Simulation summary

[transition-state theory on optB88-vdW//r2SCAN+rVV10] amorphous SiO2 with 4.1×10¹⁴ OH/cm², reaction O-H* + RuO4 → O-RuO3(OH)* at a full inhibitor layer of butanoic acid (bound by nPrCOOH + OH* → C4H7O2* + H2O; 3.4 per nm²), A = 1.45 nm², P = 10 Pa (remark: not checked against measurements; an unconfirmed saddle; one patch of a glass that a learned potential made; the slab has a lower form; with estimated vibrations): log10 of the rate constant of the reaction from the adsorbed state in s⁻¹ (250 °C) = -6.4
[transition-state theory on HSE06-D3(BJ)//r2SCAN+rVV10] amorphous Si3N4 with 4.3 NH2 and 4.3 NH per nm², reaction Mo(NtBu)2(NMe2)2 → MoC12H30N4* (in which the surface's N-Si bond parts; Mo(NtBu)2(NMe2)2 = bis(tert-butylimido)bis(dimethylamido)molybdenum), 2.33 nm² cell, gas at 10 Pa (remark: r2SCAN+rVV10 missed its lab check on sticking probabilities; its edge-sharing tetrahedra may be unusually reactive; one patch of a glass that a learned potential made; the slab has a lower form; with estimated vibrations): log10 of the rate constant of the reaction from the adsorbed state in s⁻¹ (250 °C) = -2.7
[transition-state theory on ωB97M-V//r2SCAN+rVV10] amorphous HfO2 with 6.7×10¹⁴ OH/cm², reaction [C4H9S]* + Hf(NEtMe)4 → NEtMe* + [C4H9S]Hf(NEtMe)3 (Hf(NEtMe)4 = tetrakis(ethylmethylamido)hafnium) at a full inhibitor layer of butanethiol (bound by BuSH + OH* → C4H9S* + H2O; 3.3 per nm²), less one molecule per cell,, A = 1.19 nm², P = 10 Pa (remark: not checked against measurements; an unconfirmed saddle; one patch of a glass that a learned potential made; with estimated vibrations): log10 of the rate constant of the reaction from the adsorbed state in s⁻¹ (250 °C) = -3.4
[transition-state theory on rev-vdW-DF2//r2SCAN+rVV10] bare W(110) slab, reaction HfI4 → HfI4* (between the inhibitors) at a full inhibitor layer of bis(dimethylamino)dimethylsilane (bound by SiMe2(NMe2)2 → SiC4H12N* + C2H6N*; 1.3 per nm²), A = 1.48 nm², P = 10 Pa (remark: not checked against measurements; from a constrained structure, not a true saddle; the inhibitors move aside, over an unknown barrier; the top may be a constrained point on the way into the layer; with estimated vibrations): log10 of the rate constant of the reaction from the adsorbed state in s⁻¹ (250 °C) = 0.8
[transition-state theory on optB88-vdW//r2SCAN+rVV10] bare Cu(111) slab, reaction Hf(NMe2)4 → Hf(NMe2)3* + NMe2* (Hf(NMe2)4 = tetrakis(dimethylamido)hafnium) at a full inhibitor layer of butyl(dimethylamino)dimethylsilane (bound by SiMe2(nBu)(NMe2) → SiC8H20N* + ½ H2; 1.3 per nm²), A = 1.48 nm², P = 10 Pa (remark: not checked against measurements; an unconfirmed saddle; the inhibitors move aside, over an unknown barrier; with estimated vibrations): log10 of the rate constant of the reaction from the adsorbed state in s⁻¹ (250 °C) = -1.5
[transition-state theory on HSE06-D3(BJ)//r2SCAN+rVV10] amorphous Al2O3 with 7.2×10¹⁴ OH/cm², reaction O-[C6H15Si]* + MoCl5 → O-MoCl4* + [C6H15Si]Cl at a full inhibitor layer of butyl(dimethylamino)dimethylsilane (bound by SiMe2(nBu)(NMe2) + H* → SiC6H15* + C2H7N; 2.7 per nm²), less one molecule per cell,, A = 1.11 nm², P = 10 Pa (remark: not checked against measurements; from a constrained structure, not a true saddle; one patch of a glass that a learned potential made; the reference layer relaxed to a lower form; the slab has a lower form; the true top may be higher; with estimated vibrations): log10 of the rate constant of the reaction from the adsorbed state in s⁻¹ (400 °C) = 0.9
[transition-state theory on optB88-vdW//r2SCAN+rVV10] bare Ru(0001), reaction Hf(NMe2)4 → Hf(NMe2)3* + NMe2* (Hf(NMe2)4 = tetrakis(dimethylamido)hafnium) at a full inhibitor layer of methanethiol (bound by MeSH → CH3S* + ½ H2; 6.3 per nm²), 1.57 nm² cell, gas at 10 Pa (remark: not checked against measurements; an unconfirmed saddle; the inhibitors move aside, over an unknown barrier; with estimated vibrations): log10 of the rate constant of the reaction from the adsorbed state in s⁻¹ (250 °C) = -14.0